Computed values

harmonic transition-state theory on optB88-vdW//rev-vdW-DF2 run on reaction Ir(MeCp)(cod)* → Ir(cyclo[C(CH2)CHCHCHCH])(cod)* + H* on Ir(211), cod: 1,5-cyclooctadiene (remark: the same calculation in rev-vdW-DF2 missed its lab check on barriers) finished: log10 of the forward rate constant in s⁻¹ (200 °C) = 7.0, log10 of the forward rate constant in s⁻¹ (300 °C) = 8.0, log10 of the forward rate constant in s⁻¹ (400 °C) = 8.8, log10 of the backward rate constant in s⁻¹ (300 °C, per site at unit coverages) = -0.2, log10 of the reaction probability per collision from the gas (300 °C) = 0.0
HSE06 on r²SCAN geometries run on amorphous InGaZnO4 with a low mass density of 5.53 g cm⁻³, Ga atom (bonded to 4 O at 1.81 to 1.87 Å), defect-free, quenched sample 3 (remark: such values missed their lab check; a learned potential made the glass) finished: quadrupole coupling C_Q of ⁷¹Ga = 18.0 MHz
scalar-relativistic ωB97M-V run on isolated system of one neutral hydrogen atom and one neutral ruthenium atom, lowest electronic state found, classical scattering by the repulsive part of the potential, by centre-of-mass energy (remark: not checked against measurements) finished: momentum-transfer cross section (at 100 eV) = 1.04 Å², momentum-transfer cross section (at 300 eV) = 0.511 Å², momentum-transfer cross section (at 1000 eV) = 0.179 Å², momentum-transfer cross section (at 3000 eV) = 0.0566 Å²
transition-state theory on ωB97M-V//r²SCAN+rVV10 with a CCSD(T) cluster correction run on hydrogen-terminated (100) surface of Si0.5Ge0.5 (2×1 reconstruction, one H per dimer atom), reaction Si-H* + GaMe3 → Si-GaMe2* + CH4 (ligand exchange on a hydrogen-ended surface), 1.22 nm² cell (remark: not checked against measurements; one random arrangement of the alloy) finished: log10 of the rate of crossing the barrier in s⁻¹ (from the gas at 1 Torr, per free site, 100 °C) = -11.2, log10 of the rate of crossing the barrier in s⁻¹ (from the gas at 1 Torr, per free site, 200 °C) = -8.8, log10 of the rate of crossing the barrier in s⁻¹ (from the gas at 1 Torr, per free site, 300 °C) = -7.3, log10 of the rate of crossing the barrier in s⁻¹ (from the gas at 1 Torr, per free site, 400 °C) = -6.1, log10 of the rate constant of crossing the barrier in s⁻¹ (from the adsorbed state, 100 °C) = -5.5, log10 of the rate constant of crossing the barrier in s⁻¹ (from the adsorbed state, 200 °C) = -1.7
PBEsol on r²SCAN geometries run on ZnS [F-43m], antiphase boundary on (110), after sliding sideways from the ideal structure, under 2% tensile biaxial strain in the plane (remark: not checked against measurements) finished: fault energy = 2200 mJ/m²
r²SCAN+rVV10 run on bare Si(001)-2×1 surface, reaction SbCl3(g) → SbCl2* + Cl* (dissociative adsorption; the two halves go to the two atoms of one dimer) at whichever two nearby dimer atoms give the lowest path (bare Si and bare Si), 2.36 nm² cell finished: length of the new Sb-Si bond in the product = 2.61 Å, length of the new Cl-Si bond in the product = 2.10 Å
HSE06 on r²SCAN geometries run on amorphous oxide of In and Ga in the atomic ratio 1:1, O atom (bonded to 2 In and 1 Ga; 3.21 Å from the defect) at an O vacancy holding one H (charge +1; as H on metal; the missing O was bonded to 3 In; nearest metals In at 2.0 Å, In at 2.2 Å, In at 2.5 Å, Ga at 3.4 Å and In at 3.4 Å) (remark: such values missed their lab check; a learned potential made the glass) finished: quadrupole coupling C_Q of ¹⁷O = 3.60 MHz
r²SCAN+rVV10 run on single Cr atom on suspended single-layer GaSe with one V_Se in the top face (remark: this method missed its lab check) finished: binding energy (at its deepest site, against the free atom, positive if bound) = 3.12 eV, energy relative to bulk Cr (at its deepest site) = 0.62 eV, energy relative to an adatom on the pristine sheet (at its deepest site) = -2.24 eV
PBE0-D3(BJ) on r²SCAN+rVV10 geometries run on a-Si4O5N2, one He atom, at one cell's lowest site, centred 2.92 Å from the nearest atom of the undisturbed glass, closest contact He to O 2.93 Å (remark: not checked against measurements; a learned potential made the glass) finished: solution energy (from the free gas, negative if bound) = -0.05 eV
r²SCAN with semicore states run on amorphous In-Ga-Zn-O (In:Ga:Zn = 5:1:6), O atom (bonded to 1 In and 2 Zn at 1.91 to 2.08 Å), defect-free, quenched sample 2 (remark: such values missed their lab check; a learned potential made the glass) finished: quadrupole coupling C_Q of ¹⁷O = -3.18 MHz
r2SCAN meta-GGA run on bixbyite yttrium oxide, diffusion of interstitial boron, path: the lowest for long-range travel, charge +3 (remark: a rival form or path lies close; not checked against measurements) finished: lowest principal value of the saddle's elastic dipole less the ground state's orientation average (positive if it expands the crystal) = -10.9 eV, middle principal value of the saddle's elastic dipole less the ground state's orientation average (positive if it expands the crystal) = 0.1 eV, highest principal value of the saddle's elastic dipole less the ground state's orientation average (positive if it expands the crystal) = 1.5 eV
r2SCAN meta-GGA run on tantalum [P4_2/mnm, tetragonal], diffusion of interstitial silicon (remark: this method missed its lab check) finished: energy of the highest saddle above the substitutional guest = 3.72 eV
ωB97M-V/SMD//B3LYP-D4 run on attack of two HF molecules in water that cleaves the W–O bond of WO2(OH)-OWO2OH (a molecular model of WO3), 3 further explicit waters, etchant at 1 mol/L, its parts already together, a path on which the metal first binds the new group (remark: this method missed its lab check; includes the metal's uptake of water; the metal may hold too few waters; forms with a further bridge, which can be much lower, were left out) finished: Gibbs energy of the reactant complex relative to the separated reactants (25 °C) = 16.8 kJ/mol, Gibbs energy of the first intermediate relative to the separated reactants (with the bond whole and a new group other than water on the metal, 25 °C) = -44.7 kJ/mol, Gibbs energy of the second transition state relative to the separated reactants (3 H transfers, 25 °C) = -0.4 kJ/mol, Gibbs energy of the second intermediate relative to the separated reactants (with the bond whole and a new group other than water on the metal, 25 °C) = -17.7 kJ/mol, Gibbs energy of the product complex relative to the separated reactants (25 °C) = -8.8 kJ/mol
ωB97M-V//ωB97X-D3(BJ) run on gas-phase dissociation GeCl(OMe) → Ge(OMe) + Cl (remark: not checked against measurements) finished: bond dissociation energy at 0 K = 4.32 eV
HSE06 hybrid DFT run on rutile germanium dioxide [P4_2/mnm, tetragonal], silicon-for-germanium substitution finished: only stable charge = 0.00 e
optB88-vdW//rev-vdW-DF2 run on RhH(PF3)(ads) → RhH(ads) + PF3(ads) on Rh(111) (remark: this method puts whole depositions too far uphill; a ligand is bound by another atom than usual) finished: reaction energy (each species adsorbed separately) = 0.07 eV